DFT results

When the reaction PH3(g) + Cl* → PH2* + HCl(g) (exchange with a surface group; the two bonds swap partners) at a surface Si atom that is rebonded to a step on Si(001)-(2×1):Cl with rebonded SB steps (4.73 nm² simulation cell) is calculated with RPBE//r2SCAN+rVV10 (remark: not checked against measurements; a higher saddle may lie on the way; includes a rearrangement after desorption; the saddle covers only a later part of the step), the overall activation energy, largest rise from any state to a later one, with desorption included is 1.51 eV. When the gas-phase reaction SiH2(NEt2)2 + H2O → SiH(NEt2)2(OH) + H2 is calculated with ωB97M(2)//PBE0-D3(BJ), the reaction enthalpy change, ΔH<sub>rxn</sub> (298 K) is -101.5 kJ/mol. When a Ga atom (in C2H6Ga; bonded to 2 C, and to 2 O of the surface) of reacted GaMe3 (split into C2H6Ga (on O) and CH3 (on Zn)) on hydroxylated wurtzite ZnO(0001) (5.6 bridging OH/nm²) (0.92 nm⁻² coverage) is calculated with PBEsol ΔSCF on r2SCAN+rVV10 geometries (remark: its lab check passed, but had no case like this; the slab has an unscreened polarization field; the slab's own field lowers the top's lines by roughly 0.2 eV against the substrate's; its calibration, in a metal, may not carry over; other products may be lower), the Ga 2p3/2 XPS peak position on a binding-energy scale zeroed at the adsorbate-free surface's vacuum level and calibrated with one measured line is 1120.26 eV. We ran RPBE//rev-vdW-DF2 on the reaction Ni(cyclo[C(CHCH3)CHCHCHCH])* → Ni* + cyclo[C(CHCH3)CHCHCHCH]* on Ni-terminated δ-Ni2Si(100) (axes b < a < c) (remark: this method puts whole depositions too far uphill) and found that its reaction energy E<sub>rxn</sub>, non-interacting separate adsorbates is 0.48 eV. We ran r2SCAN on Mo-site Pd at the energy barrier top for 1/2[11-1] shear on (112) in cubic Mo (space group Im-3m, cubic) and found that its Bader charge of Pd at the site nearest the fault plane is -0.86 e, its nearest-neighbor distance of Pd on the site nearest the fault plane is 2.691 angstrom, its Bader charge of Pd far from the fault is -0.88 e, its Pd nearest-neighbour distance far from the fault plane is 2.775 angstrom and its relaxation volume far from the fault is -0.5 Å3. We ran PBEsol on HSE06 geometries on Au<sub>Si</sub> in alpha-quartz SiO<sub>2</sub> (space group P3<sub>2</sub>21, trigonal) (charge 0, spin 1/2, about C1 symmetry, nucleus: Si with 4 O at 1.60 to 1.65 Å, 1.65 Å from the atom with the most spin) (remark: the isotropic part lacks core polarization) and found that its isotropic hyperfine interaction with the ²⁹Si nucleus is 9.23 MHz and its axial spin-dipolar term b of the ²⁹Si A-tensor (A∥ = a<sub>iso</sub> + 2b) is -0.41 MHz. When a Ga atom (bonded to 5 O; 3.37 Å from the defect) at interstitial H (charge -1; as a hydroxyl; nearest metals Zn at 2.4 Å, Ga at 2.7 Å, In at 2.8 Å, In at 2.9 Å and Zn at 3.3 Å) in amorphous form of InGaZnO<sub>4</sub> is calculated with r2SCAN (remark: not checked against measurements; a learned potential made the glass; metals trap two of the electrons, and in HSE06 such forms are almost never as stable as charge +1; includes a lasting rearrangement of the glass; without the cell's charged background, about 0.2 eV higher per unit of positive charge; with the core hole its sign may differ), the Ga 1s binding energy shift without final-state effects, relative to the Ga average in the defect-free film is 0.16 eV and the initial-state contribution to the Ga 1s binding energy shift, referenced to the same atom with no defect present is -0.10 eV. We ran ωB97M-V//ωB97X-D3(BJ) on gaseous In(OAc)3 (name: tris(acetato)indium) and found that its energy change of the cation on relaxation from the neutral geometry (with rearrangement) is -0.97 eV.